Formula; Symmetry; System; Functional; min. optical phonon freq. at Γ (imag. as negative) [cm⁻¹]
TlGaTe2; I4/mcm; -; PBEsol; 23.98
ordered Ta₀.₅Nb₀.₅Si₀.₇₅Ge₀.₂₅; Pm, No. 6; -; PET-OMAD-S (machine-learned potential); 37.65
B2 RuAl; Pm-3m; +1% biaxial strain in the (001) plane; MACE-MPA-0 (machine-learned potential); 274.6
ordered Sc₀.₈₇₅Al₀.₁₂₅N; P2/m, No. 10; -; PET-OMat-S (machine-learned potential); 142.5
BaPbGe₂O₆; P4/mmm, No. 123; -; MACE-MPA-0 (machine-learned potential); 36.34
germanium disulfide (GeS₂); Ibam, No. 72; -; LDA; 85.41
MnIrAl₂; P4/mmm, No. 123; -; SevenNet-0 (machine-learned potential); 110.8
CdHgZnSe₃; P3m1, No. 156; -; MACE-MPA-0 (machine-learned potential); 24.00
TaNbC; P-3m1, No. 164; (11-20) biaxial strain, ε = -1.5%; PET-OMat-S (machine-learned potential); 58.16
Ge2SSe; R-3m; -; rev-vdW-DF2; -100.2
hcp scandium; P6₃/mmc, No. 194; (10-10) biaxial strain, ε = +2.25%; MACE-MPA-0 (machine-learned potential); 129.9
AuPd₂; P-3m1, No. 164; -; EAM (force field); 58.81